crystal; symmetry; case; functional; remark; result
amorphous mixed oxide of indium, gallium and zinc in the atomic proportions 5:1:3; -; In atom (bonded to 5 O at 2.06 to 2.53 Å), defect-free quenched configuration #2; LAK on r2SCAN geometries; "such values missed their lab check, which had only other elements; a learned potential made the glass"; indium-115 quadrupolar coupling C_Q 276 MHz
a-SiO₂ with an OH site density of 4.1 sites/nm²; -; "reaction O-H* + MoO2Cl2 → O-MoO2Cl* + HCl at a full inhibitor layer of butylphosphonic acid (bound by BuPO3H2 + OH* → PC4H10O3* + H2O; 3.4 per nm²), less one molecule per cell,, lateral cell area 1.45 nm², under 10 Pa of gas"; transition-state theory on ωB97M-V//r2SCAN+rVV10; "not checked against measurements; an unconfirmed saddle; one patch of a glass that a learned potential made; the slab has a lower form; with estimated vibrations"; log10 of the rate constant from the adsorbed state in s⁻¹ at 400 °C 5.1
Al3Ni; Pnma; interstitial N; DFT (r2SCAN); -; "Ω_rel (supercell size: 192 sites) 7.7 Å3; minimum interatomic distance between the defect atom and Al 1.85 Å; Bader charge of the N defect atom -2.44 e"
the reaction cyclo[CH2CH2CH2CH2CH2]* → cyclo[CH2CH2CH2CH2CH]* + H* on Si-terminated CoSi2(111); -; -; harmonic transition-state theory on optB88-vdW//rev-vdW-DF2; the same calculation in rev-vdW-DF2 missed its lab check on barriers; "log10 k_fwd (s⁻¹) at 200 °C 0.5; log10 k_fwd (s⁻¹) at 300 °C 2.4; log10 k_fwd (s⁻¹) at 400 °C 3.8; log10 of the reverse rate coefficient in s⁻¹ per surface site at 300 °C, for unit coverages of the reacting species 2.4; log10 of the fraction of gas-phase collisions with the surface that lead to reaction at 300 °C -9.2"
vacant O site in amorphous In–Zn oxide (In:Zn = 1:1); -; 3 sites averaged, 2 In and 1 Zn around the O site; hybrid DFT (HSE06); "a learned potential made the glass; not checked against measurements; the RPA puts such levels lower in energy; leaves out sites that trap nothing; some of its traps are shallow in r2SCAN, and may ionise in a larger cell"; "(2+/0) CTL below the CBM -0.22 eV; E_C − ε(+2/0) after any downhill hop in each charge state -0.26 eV; +2/0 thermodynamic charge-state transition level below the conduction band minimum, one site for both charges -0.02 eV"
the reactant complex of the gas-phase ligand exchange Pt(MeCp)(CH3)3 + BCl3 → Pt(MeCp)(CH3)2Cl + BCl2CH3; -; singlet; ωB97X-D3(BJ); -; "interatomic distance R(Pt-C) for the bond cleaved during the reaction 2.03 Å; Mayer bond order for the platinum–carbon bond that undergoes cleavage in the reaction 0.97; interatomic distance R(B-Cl) for the bond cleaved during the reaction 1.93 Å; Mayer bond order for the boron–chlorine bond that undergoes cleavage in the reaction 0.92; Pt–Cl distance (bond formed in the reaction) 2.51 Å; Mayer bond order of the new Pt–Cl bond made by the reaction 0.33"
amorphous Ta2O5 with 4.7 OH per nm²; -; "band of the bend of OH bonded to two Ta (the higher in wavenumber of 2 such; one mode per cell), 1.3 nm² cell"; DFT-PBEsol; "such values missed their lab check in r2SCAN+rVV10; one small patch, and a learned potential made the glass"; harmonic vibrational frequency 910 cm-1
aqueous conversion of [Ta(O2)2(OH)3]²⁻ (pentagonal bipyramidal, singlet, ligand bound by 4 O) to [Ta(HO2)(O2)(OH)4]²⁻ (pentagonal bipyramidal, singlet, ligand bound by 3 O, protonated at O); -; "balanced by liquid water; ligand, in any protonation state: peroxide"; ωB97M-V/SMD//B3LYP-D4 with 12 explicit outer waters and a learned potential's vibrations; "not checked against measurements; unsure by about 10 kJ/mol"; change in standard Gibbs free energy at 25 °C 3.0 kJ mol⁻¹
amorphous mixed oxide of indium, gallium and zinc in the atomic proportions 4:2:3; -; "O atom (neighbours Ga at 1.88 Å (which has 4 O), In at 2.05 Å (5 O), In at 2.06 Å (5 O); 2.43 Å from the defect) at an O vacancy (charge 0; the missing O was bonded to 3 In and 1 Zn; nearest metals Zn at 1.8 Å, In at 2.1 Å, In at 2.6 Å, In at 2.7 Å and Ga at 3.1 Å)"; r2SCAN with a full core hole; "such values missed their lab check; a learned potential made the glass"; "ΔE_onset (O K-edge XAS, relative to the same atom without the defect) -0.25 eV; shift in the center of gravity of the O K-edge absorption relative to the same atom without the defect 0.20 eV"
amorphous In-Ga-Zn oxide (In:Ga:Zn = 4:1:1); -; "O atom (bonded to 3 In; 3.55 Å from the defect) at an O vacancy (charge 0; the missing O was bonded to 3 In; nearest metals In at 1.5 Å, In at 1.9 Å, In at 2.9 Å, In at 3.5 Å and In at 3.7 Å)"; HSE06 on r2SCAN geometries; "such values missed their lab check; a learned potential made the glass; the structure isn't a minimum in HSE06"; ¹⁷O quadrupolar coupling constant C_Q 4.65 MHz
NH₃-assisted hydrolysis of the In–As bond in the InAs cluster model In(OH)₂(H₂O)-AsH₂ in aqueous solution; -; 3 additional explicit water molecules, 1 M etchant, pathway in which the metal first binds the incoming group; ωB97M-V/SMD//B3LYP-D4; "this method missed its lab check; the metal has fewer neighbors than in many solids, so may react far more easily than its film; the metal may hold too few waters; ωB97M-V's barriers on metals are below measured ones"; "activation free energy at 25 °C (largest rise from the reactants or any earlier minimum) 110.9 kJ mol⁻¹; per-bond log10 TST rate (rate in s⁻¹) for 1 M etchant at T = 25 °C -6.6"
gaseous [InCl2(OEt)]2; -; -; PBE0-D3(BJ); -; "total dipole moment 0.02 D; orbital energy of the HOMO -8.98 eV; calculated HOMO/LUMO gap, ΔE_H-L 6.66 eV; zero-point vibrational energy (ZPVE) 383.9 kJ mol⁻¹; molar entropy under standard conditions of pressure, 298 K 612 J/(mol K); harmonic wavenumber of the most intense infrared absorption 1082 cm-1"
YNi₄Si; Cmmm; in the setting with a < b; RPBE + Boltzmann transport; the same calculation in r2SCAN missed its lab check; "phonon-limited electrical resistivity along a at 373 K 27.6 μΩ cm; electron-phonon resistivity at 373 K along [010] 17.0 μΩ cm; ρ_ph along the c axis at 373 K 21.3 μΩ cm; direction-averaged phonon-limited resistivity at 373 K 21.2 μΩ cm"
a-TiO₂ with an OH site density of 4.1 sites/nm²; -; "reaction C5H13O3Si* + H2O → C5H14O3Si + OH* at a full inhibitor layer of trimethoxy(propyl)silane (bound by Si(nPr)(OMe)3 + H* → SiC5H13O2* + CH4O; 2.0 per nm²), lateral cell area 1.46 nm², under 10 Pa of gas"; transition-state theory on HSE06-D3(BJ)//r2SCAN+rVV10; "r2SCAN+rVV10 missed its lab check on layers' densities and losses; one patch of a glass that a learned potential made; the reference surface relaxed to a lower form; with estimated vibrations"; "Arrhenius activation energy for reaction from the adsorbed state (250 °C) 1.25 eV; log10 of the rate constant from the adsorbed state in s⁻¹ at 250 °C 0.7; decadic logarithm of the reverse reaction rate constant, k in s⁻¹, at 250 °C 10.7; k_B T² d ln k_des/dT for the gaseous product at 250 °C 1.14 eV; log10 of the rate coefficient for desorption of the gaseous product in s⁻¹ at 250 °C 8.5; lg of the reactive collision probability at the surface at 250 °C -11.2"
initially bare amorphous Al2O3, after adsorbing 2.7 HCl per nm²; -; removal of one surface atom as AlCl3(g), 1.11 nm² cell; RPBE//r2SCAN+rVV10; "not checked against measurements; a rebuilt layer, which a real surface needn't reach; an upper bound; one patch of a glass that a learned potential made"; removal energy at the easiest site found, with any ligands taken from the surface 5.81 eV
fluorinated monoclinic HfO₂(1̄11) surface with 18.3 F atoms per nm²; -; one impact of a neutral 25 eV Ar atom, incident along the normal, on a line that passes 1.14 Å from F 1.0 Å above the top and 1.30 Å from Hf 0.5 Å below the top, slab at 0 K, at the moment of the greatest force on the projectile; PBEsol on r2SCAN geometries; "not checked against measurements; one trajectory, not a mean"; E_pot − E_pot(slab at rest, projectile at ∞) 5.31 eV
the reaction NHNH* → 2 NH* on Cu(111); -; -; optB88-vdW//rev-vdW-DF2; not checked against measurements; energy of reaction with all species adsorbed separately -0.95 eV
antipolar o-ZrO₂ (Pbca) with 3.12% Ca cation substitution compensated by 1.56% vacancies on the O sublattice; -; film constrained in plane to the (001) net of the polar phase, biaxially strained by +2%, own lowest-energy orientation, alloy modeled by one Zr₃₁CaO₆₃ SQS; DFT (r2SCAN); not checked against measurements; "smallest pseudocubic lattice constant 4.978 Å; intermediate-length cell edge in the pseudocubic setting 5.177 Å; length of the longest pseudocubic cell edge 5.394 Å"
(111) surface of silicon with every outermost atom terminated by a single chlorine atom; -; etch step (*Si)3SiCl + HF(g) → (*Si)3SiF + HCl(g) (HF replacing Cl), cell area 1.15 nm²; r2SCAN+rVV10; not checked against measurements; "adsorption energy E_ads before reaction (negative = exothermic) -0.17 eV; reaction energy from separated reactants to separated products -0.18 eV; reaction energy before product desorption (relative to isolated reactants) -0.38 eV; desorption energy of the gas-phase product 0.20 eV"
SiO₂ on the basal planes of 4H-SiC; -; "added Si atom (bonded to 4 Si at 2.17 to 2.24 Å; 1.1 Å into the 4H-SiC from the interface at the Si face (0001) of 4H-SiC) at Si on C's site (charge 0; 1.1 Å into the 4H-SiC from the interface at the Si face (0001) of 4H-SiC) in a stack"; r2SCAN ΔSCF on HSE06 geometries; "atoms' shifts narrowly missed their lab check; one small model of the interface; the frozen core made Si's shifts 12% too large in test molecules"; Si 2p XPS chemical shift from the mean binding energy in the defect-free 4H-SiC interior -2.78 eV
amorphous MoO3 with 4.1 OH per nm² (a model of molybdenum's native oxide), carrying the product of Mo(CO)6 → Mo(CO)5* + CO; -; reaction Mo(CO)5* + H2 → Mo(CO)5(H2) (which leaves the surface), surface cell area 1.46 nm²; HSE06-D3(BJ)//r2SCAN+rVV10; "not checked against measurements; one patch of a glass that a learned potential made; the precursor's own reaction is doubtful"; reaction energy from the separated reactants to the separated products 0.58 eV
isolated neutral He–Y atom pair; -; head-on impact, CM-frame energies, lowest electronic state obtained; scalar-relativistic PBE0; not checked against measurements; "apsis of the collision at 1 eV 1.807 Å; apsis of the collision at 3 eV 1.515 Å; apsis of the collision at 10 eV 1.216 Å; apsis of the collision at 30 eV 0.931 Å; apsis of the collision at 100 eV 0.645 Å; apsis of the collision at 300 eV 0.4388 Å"
Si–Si bond cleavage in the silicon cluster model Si(SiH₃)(OH)₂-SiH₃ by HF₂⁻ in the presence of NH₄⁺ in aqueous solution; -; 3 extra explicit H2O, [preassociated etchant] = 1 M, associative mechanism; ωB97M-V/SMD//B3LYP-D4; "this method missed its lab check; the change with temperature is unreliable"; "activation free energy at 80 °C (largest rise from the reactants or any earlier minimum) 63.9 kJ mol⁻¹; decadic logarithm of the Eyring–Polanyi rate per bond in s⁻¹ at 80 °C with the pre-formed etchant complex at 1 mol dm⁻³ 3.4"
a regular Si-O bond near the interface of SiO2 on Si0.75Ge0.25(001) strained to Si; -; 0.6 Å into the Si0.75Ge0.25 from interface 1, total charge 0, reaction: Si-O + H2O → Si-OH + H-O; HISS; "one path at one site in one model; not checked against measurements"; forward activation energy 1.71 eV